Computed values

1. β-Si3N4(0001) termination carrying 6.0 NH2 + 6.0 NH per nm², surface N atom (bonded to H and Si, and to B of the adsorbate; donating an H bond to N; level with the adsorbate-free surface's top heavy atom) beside the adsorbed product of the step N-H* + BCl3 → N-BCl2* + HCl, adsorbate coverage of 0.67 per nm²: r²SCAN ΔSCF on r²SCAN+rVV10 geometries (remark: its lab check passed, but had no case like this; the product may have lower forms) N 1s XPS peak position on a binding-energy scale zeroed at the adsorbate-free surface's vacuum level and calibrated with one measured line 401.97 eV, nitrogen 1s core-electron binding energy shift (ΔCEBE) from the same level in the substrate 1.55 eV, N 1s CLS in the initial-state approximation, relative to the substrate peak 1.07 eV, relaxation contribution to the N 1s chemical shift with respect to the substrate peak 0.48 eV
2. Ru(0001)-(2×2) with 0.25 ML of O in hcp sites, N atom (bonded to C and N, and to Ru of the surface) of intact adsorbed 1,2,4-triazole, adsorbate coverage of 0.99 per nm²: r²SCAN ΔSCF on r²SCAN+rVV10 geometries (remark: its lab check passed, but had no case like this) N 1s core-electron binding energy (CEBE) from EF on a scale anchored to one measured line 400.08 eV
3. bare (-111) surface of monoclinic ZrO2, N atom (in C6H18N3Zr; bonded to 2 C and Zr, and to Zr of the surface; N-C 1.46 to 1.47 Å, N-Zr 2.24 Å, N-surface Zr 2.32 Å) of reacted Zr(NMe2)4 (split into C6H18N3Zr (on O and Zr) and C2H6N (on Zr)), adsorbate coverage of 0.75 per nm²: r²SCAN ΔSCF on r²SCAN+rVV10 geometries (remark: its lab check passed, but had no case like this; other products may be lower) N 1s XPS peak position on a binding-energy scale zeroed at the adsorbate-free surface's vacuum level and calibrated with one measured line 403.20 eV
4. GaN(10-10) fully covered with Ga-NH2 and N-H groups (one NH2 per top Ga, one H per top N): r²SCAN ΔSCF on r²SCAN+rVV10 geometries (remark: its lab check passed, but had no case like this) N 1s binding energy (interior line, about 6 Å deep, referenced to the vacuum level, calibrated to one measured line) 401.07 eV